Simulation summary

Task: estimate the HSE06 with spin–orbit coupling result for valence-band holes in Pb2HgO2Cl2 (space group C2/m, #12).
Answer: maximum PF/τ at 300 K with a Seebeck coefficient of at least 100 μV/K in magnitude 4.1 ×10¹⁰ W/(m K² s)

Task: estimate the HSE06 with spin–orbit coupling result for n-type carriers in Rh6Sn5B2 (space group P-62m, #189).
Answer: maximum PF/τ at 300 K 0.054 ×10¹⁰ W/(m K² s), maximum PF/τ at 600 K 0.030 ×10¹⁰ W/(m K² s) and maximum PF/τ at 900 K 0.11 ×10¹⁰ W/(m K² s)

Q: What does r2SCAN with spin–orbit coupling give for valence-band holes in CaZn3(CO3)4 (space group R32, #155)?
A: The maximum PF/τ at 300 K is 11 ×10¹⁰ W/(m K² s), the maximum PF/τ at 600 K is 21 ×10¹⁰ W/(m K² s) and the maximum PF/τ at 900 K is 28 ×10¹⁰ W/(m K² s).

Task: estimate the HSE06 with spin–orbit coupling result for electrons in Hf2ZrNi4Bi4 (space group I-42m).
Answer: maximum PF/τ at 300 K 10 ×10¹⁰ W/(m K² s), maximum PF/τ at 600 K 35 ×10¹⁰ W/(m K² s) and maximum PF/τ at 900 K 64 ×10¹⁰ W/(m K² s)

Task: estimate the HSE06 hybrid DFT result for valence-band holes in SmAlGe (space group I4_1md, #109).
Answer: maximum PF/τ at 300 K 19 ×10¹⁰ W/(m K² s), maximum PF/τ at 600 K 55 ×10¹⁰ W/(m K² s) and maximum PF/τ at 900 K 81 ×10¹⁰ W/(m K² s)

Task: estimate the r2SCAN with spin–orbit coupling result for n-type carriers in Cs2NaVO4 (space group P2_1/m, #11).
Answer: maximum PF/τ at 300 K 9.2 ×10¹⁰ W/(m K² s), maximum PF/τ at 600 K 11 ×10¹⁰ W/(m K² s) and maximum PF/τ at 900 K 9.6 ×10¹⁰ W/(m K² s)

Task: estimate the r2SCAN with spin–orbit coupling result for n-type carriers in Cu2CdIn2Se5 (space group Cm, #8) (remark: The undoped crystal's own electrons and holes change the coefficient by 10 μV/K or more up to 10¹⁸ per cm³ at 300 K, up to 10¹⁹ at 600 K and up to 10¹⁹ at 900 K, and the second set's often at heavier doping and lower temperature too. Those values hang on the gap, and on giving electrons and holes the same relaxation time. r2SCAN can close a real gap. HSE06 gives these bands a gap of 0.58 eV).
Answer: maximum PF/τ at 300 K 0.65 ×10¹⁰ W/(m K² s), maximum PF/τ at 600 K 2.3 ×10¹⁰ W/(m K² s) and maximum PF/τ at 900 K 5.0 ×10¹⁰ W/(m K² s)

Q: What does HSE06 with spin–orbit coupling give for n-type carriers in Ba3NF3 (space group P2_1/m, #11)?
A: The maximum PF/τ at 300 K is 6.5 ×10¹⁰ W/(m K² s), the maximum PF/τ at 600 K is 15 ×10¹⁰ W/(m K² s) and the maximum PF/τ at 900 K is 26 ×10¹⁰ W/(m K² s).

Task: estimate the r2SCAN with spin–orbit coupling result for electrons in LaYO3 (space group Imma).
Answer: maximum PF/τ at 300 K 5.0 ×10¹⁰ W/(m K² s), maximum PF/τ at 600 K 13 ×10¹⁰ W/(m K² s) and maximum PF/τ at 900 K 20 ×10¹⁰ W/(m K² s)

Task: estimate the r2SCAN with spin–orbit coupling result for valence-band holes in Hf2N2S (space group P-3m1, #164).
Answer: maximum PF/τ at 900 K with a Seebeck coefficient of at least 100 μV/K in magnitude 18 ×10¹⁰ W/(m K² s)

Q: What does HSE06 with spin–orbit coupling give for valence-band holes in K2LiVO4 (space group C2/m, #12) (remark: The holes are so heavy that they may hop rather than move in bands, which the calculation assumes)?
A: The maximum PF/τ at 300 K is 5.8 ×10¹⁰ W/(m K² s), the maximum PF/τ at 600 K is 9.9 ×10¹⁰ W/(m K² s) and the maximum PF/τ at 900 K is 11 ×10¹⁰ W/(m K² s).

Task: estimate the HSE06 with spin–orbit coupling result for holes in BiIrTe (space group P213).
Answer: maximum PF/τ at 300 K 14 ×10¹⁰ W/(m K² s), maximum PF/τ at 600 K 40 ×10¹⁰ W/(m K² s) and maximum PF/τ at 900 K 59 ×10¹⁰ W/(m K² s)

Q: What does r2SCAN with spin–orbit coupling give for valence-band holes in PtSnSe4 (space group C2/m, #12) (remark: The undoped crystal's own electrons and holes change the coefficient by 10 μV/K or more up to 10¹⁹ per cm³ at 900 K, and the second set's often at heavier doping and lower temperature too. Those values hang on the gap, and on giving electrons and holes the same relaxation time. r2SCAN usually makes a gap too narrow. HSE06 gives these bands a gap of 0.99 eV)?
A: The maximum PF/τ at 300 K is 3.7 ×10¹⁰ W/(m K² s), the maximum PF/τ at 600 K is 11 ×10¹⁰ W/(m K² s) and the maximum PF/τ at 900 K is 21 ×10¹⁰ W/(m K² s).

Q: What does r2SCAN with spin–orbit coupling give for holes in LaScO2S (space group P4mm)?
A: The maximum PF/τ at 300 K with a Seebeck coefficient of at least 100 μV/K in magnitude is 7.6 ×10¹⁰ W/(m K² s).

Q: What does r2SCAN with spin–orbit coupling give for valence-band holes in magnesium tellurite (MgTeO3) (space group Pnma, #62)?
A: The maximum PF/τ at 300 K is 13 ×10¹⁰ W/(m K² s), the maximum PF/τ at 600 K is 28 ×10¹⁰ W/(m K² s) and the maximum PF/τ at 900 K is 35 ×10¹⁰ W/(m K² s).

Task: estimate the r2SCAN with spin–orbit coupling result for n-type carriers in Na2Cu4S3 (space group C2/m, #12) (remark: The undoped crystal's own electrons and holes change the coefficient by 10 μV/K or more up to 10¹⁸ per cm³ at 300 K, up to 10²⁰ at 600 K and up to 10²⁰ at 900 K, and the second set's often at heavier doping and lower temperature too. Those values, of which some even have their sign reversed, hang on the gap, and on giving electrons and holes the same relaxation time. r2SCAN usually makes a gap too narrow. HSE06 gives these bands a gap of 0.78 eV).
Answer: maximum PF/τ at 300 K 2.8 ×10¹⁰ W/(m K² s), maximum PF/τ at 600 K 9.4 ×10¹⁰ W/(m K² s) and maximum PF/τ at 900 K 14 ×10¹⁰ W/(m K² s)

Q: What does HSE06 with spin–orbit coupling give for valence-band holes in rubidium germanium bromide (RbGeBr3) (space group Pna2_1, #33)?
A: The maximum PF/τ at 300 K is 2.2 ×10¹⁰ W/(m K² s), the maximum PF/τ at 600 K is 6.1 ×10¹⁰ W/(m K² s) and the maximum PF/τ at 900 K is 11 ×10¹⁰ W/(m K² s).

Task: estimate the r2SCAN with spin–orbit coupling result for valence-band holes in Cu3NbTe3S (space group R3m, #160) (remark: The undoped crystal's own electrons and holes change the coefficient by 10 μV/K or more up to 10¹⁸ per cm³ at 900 K, and the second set's often at heavier doping and lower temperature too. Those values hang on the gap, and on giving electrons and holes the same relaxation time. r2SCAN usually makes a gap too narrow. HSE06 gives these bands a gap of 1.39 eV).
Answer: maximum PF/τ at 300 K with a Seebeck coefficient of at least 100 μV/K in magnitude 2.5 ×10¹⁰ W/(m K² s) and maximum PF/τ at 600 K with a Seebeck coefficient of at least 100 μV/K in magnitude 13 ×10¹⁰ W/(m K² s)

Task: estimate the r2SCAN with spin–orbit coupling result for n-type carriers in InSbS4 (space group P2/m, #10) (remark: The undoped crystal's own electrons and holes change the coefficient by 10 μV/K or more up to 10¹⁸ per cm³ at 600 K and up to 10¹⁹ at 900 K, and the second set's often at heavier doping and lower temperature too. Those values hang on the gap, and on giving electrons and holes the same relaxation time. r2SCAN usually makes a gap too narrow. HSE06 gives these bands a gap of 1.13 eV).
Answer: maximum PF/τ at 600 K with a Seebeck coefficient of at least 100 μV/K in magnitude 15 ×10¹⁰ W/(m K² s)

Task: estimate the r2SCAN with spin–orbit coupling result for valence-band holes in LaInTeO6 (space group P312, #149).
Answer: maximum PF/τ at 300 K 19 ×10¹⁰ W/(m K² s), maximum PF/τ at 600 K 22 ×10¹⁰ W/(m K² s) and maximum PF/τ at 900 K 21 ×10¹⁰ W/(m K² s)

Task: estimate the HSE06 with spin–orbit coupling result for n-type carriers in tungsten(VI) oxide (WO3) (space group Pbcm, #57).
Answer: maximum PF/τ at 300 K 11 ×10¹⁰ W/(m K² s), maximum PF/τ at 600 K 28 ×10¹⁰ W/(m K² s) and maximum PF/τ at 900 K 49 ×10¹⁰ W/(m K² s)

Q: What does HSE06 with spin–orbit coupling give for electrons in NaSr3TaO6 (space group R-3c)?
A: The maximum PF/τ at 300 K is 16 ×10¹⁰ W/(m K² s), the maximum PF/τ at 600 K is 26 ×10¹⁰ W/(m K² s) and the maximum PF/τ at 900 K is 28 ×10¹⁰ W/(m K² s).

Q: What does r2SCAN with spin–orbit coupling give for valence-band holes in dicesium uranyl tetrachloride (Cs2UO2Cl4) (space group C2/m, #12) (remark: The holes are so heavy that they may hop rather than move in bands, which the calculation assumes)?
A: The maximum PF/τ at 300 K is 7.4 ×10¹⁰ W/(m K² s), the maximum PF/τ at 600 K is 9.1 ×10¹⁰ W/(m K² s) and the maximum PF/τ at 900 K is 10 ×10¹⁰ W/(m K² s).

Task: estimate the HSE06 with spin–orbit coupling result for valence-band holes in Ba2LaSbO6 (space group R-3, #148).
Answer: maximum PF/τ at 300 K 24 ×10¹⁰ W/(m K² s), maximum PF/τ at 600 K 27 ×10¹⁰ W/(m K² s) and maximum PF/τ at 900 K 32 ×10¹⁰ W/(m K² s)

Q: What does HSE06 with spin–orbit coupling give for electrons in BiCuMo2O8 (space group P1)?
A: The maximum PF/τ at 300 K is 22 ×10¹⁰ W/(m K² s), the maximum PF/τ at 600 K is 38 ×10¹⁰ W/(m K² s) and the maximum PF/τ at 900 K is 40 ×10¹⁰ W/(m K² s).

Q: What does HSE06 with spin–orbit coupling give for valence-band holes in TlNbOBr4 (space group C2, #5)?
A: The maximum PF/τ at 300 K is 4.6 ×10¹⁰ W/(m K² s), the maximum PF/τ at 600 K is 15 ×10¹⁰ W/(m K² s) and the maximum PF/τ at 900 K is 26 ×10¹⁰ W/(m K² s).

Q: What does HSE06 with spin–orbit coupling give for electrons in Sr(ClO3)2 (space group Fdd2)?
A: The maximum PF/τ at 300 K is 9.9 ×10¹⁰ W/(m K² s), the maximum PF/τ at 600 K is 17 ×10¹⁰ W/(m K² s) and the maximum PF/τ at 900 K is 18 ×10¹⁰ W/(m K² s).

Task: estimate the HSE06 with spin–orbit coupling result for valence-band holes in thallium bismuth sulfide (TlBiS2) (space group R-3m, #166).
Answer: maximum PF/τ at 300 K with a Seebeck coefficient of at least 100 μV/K in magnitude 1.4 ×10¹⁰ W/(m K² s) and maximum PF/τ at 600 K with a Seebeck coefficient of at least 100 μV/K in magnitude 36 ×10¹⁰ W/(m K² s)

Task: estimate the HSE06 hybrid DFT result for n-type carriers in Tm2NiAs2 (space group P6_3/mmc, #194).
Answer: maximum PF/τ at 300 K 4.1 ×10¹⁰ W/(m K² s), maximum PF/τ at 600 K 11 ×10¹⁰ W/(m K² s) and maximum PF/τ at 900 K 18 ×10¹⁰ W/(m K² s)

Task: estimate the r2SCAN with spin–orbit coupling result for n-type carriers in Sr3O(CO4) (space group I4/mcm, #140).
Answer: maximum PF/τ at 300 K 27 ×10¹⁰ W/(m K² s), maximum PF/τ at 600 K 45 ×10¹⁰ W/(m K² s) and maximum PF/τ at 900 K 50 ×10¹⁰ W/(m K² s)

Q: What does HSE06 with spin–orbit coupling give for holes in Cu(C4H4N2)(SCN) (space group P21)?
A: The maximum PF/τ at 300 K with a Seebeck coefficient of at least 100 μV/K in magnitude is 6.9 ×10¹⁰ W/(m K² s).

Q: What does HSE06 with spin–orbit coupling give for holes in Ba2OI2 (space group Ibam)?
A: The maximum PF/τ at 300 K is 5.4 ×10¹⁰ W/(m K² s), the maximum PF/τ at 600 K is 13 ×10¹⁰ W/(m K² s) and the maximum PF/τ at 900 K is 18 ×10¹⁰ W/(m K² s).